Simulation summary

[r²SCAN+rVV10 shifted to the HSE06 gap] cesium silver chloride CsAg3Cl4 (space group Cmmm): n (E ∥ a, λ = 589 nm) = 2.00, index of refraction for b-polarized light (589 nm) = 1.97, refractive index along the c axis at 589 nm = 1.75
[r²SCAN+rVV10 shifted to the HSE06 gap] potassium strontium scandium chloride KSrScCl6 (space group P-31c): ordinary index no at 589 nm (E ⊥ c) = 1.68, refractive index along the c axis at 589 nm = 1.67
[r²SCAN+U shifted to the HSE06 gap] ZnMnSe2O8 (space group I-4m2): ordinary index no at 589 nm (E ⊥ c) = 1.87, refractive index along the c axis at 589 nm = 1.98
[r²SCAN+rVV10 shifted to the HSE06 gap] Sr6P2NCl3 (space group C2/m): refractive index at 589 nm normal to the ab plane = 2.34, index of refraction for b-polarized light (589 nm) = 2.43, n (E ∥ a, λ = 589 nm) = 2.43